Formula & Case & Method & Remark & BE(Ru 3d5/2) relative to the Fermi edge with single-line experimental calibration [eV] & Ru 3d5/2 BE shift from the substrate signal [eV] \\
\hline
Ru(0001) slab with an ordered (2×2) overlayer of O adatoms in threefold hcp positions (¼ monolayer) & surface Ru atom (bonded to 9 Ru, and to F of the adsorbate; 1.2 Å below the adsorbate-free surface's top heavy atom) beside reacted CF2 (split into CF (on Ru) and F (on Ru)), coverage 0.99 × 10¹⁴ cm⁻² & RPBE ΔSCF on r2SCAN+rVV10 geometries & its lab check passed, but had no case like this; other products may be lower & 279.78 & -0.22 \\